Simulation summary

crystal & space group & system & experiment & method & remark & computed band gap E_g [eV] \\
\hline
TiHfCN(110) surface & P4/mmm & 9.0 Å thin film & - & GGA-PBEsol & - & 0.00 \\
HfTeS & - & 2D sheet & - & HSE06 & doubtful: the step to a band edge, which was taken from another method's bands, may not hold here & 0.00 \\
Sb2Te2Se & - & 2D sheet & - & GGA-PBE & - & 0.91 \\
double perovskite Ba2CaOsO6(110) surface & - & 9.0 Å thin film & - & GGA-PBE & - & 0.00 \\
ZrTiSi2(010) surface & Pmc21 & 10.2 Å thin film & - & LDA & - & 0.00 \\
AlN & - & thin film exposing the (001) face, thickness ≈ 8 Å, Ga substituted for the outermost Al & - & r²SCAN & - & 1.22 \\
In3AlN4 & Pmc21 & - & - & LDA & - & 0.30 \\
Sc2GeSiO7 & Cm & - & - & r²SCAN & - & 4.94 \\
In2Te5 & I4/m & - & - & SCAN & - & 1.30 \\
PbSe & Cmcm & 2D sheet, 3-layer slab & bulk PbSe (phase not stated): band gap = 0.27 eV (300 K, at L point) & HSE06@PBE & - & 1.39 \\
GeTe & - & 2D sheet & - & GGA-PBEsol & - & 0.91 \\
Ba3Sc2O6(101) surface & I4/mmm & 4.0 Å thin film & - & GGA-PBEsol & - & 2.78 \\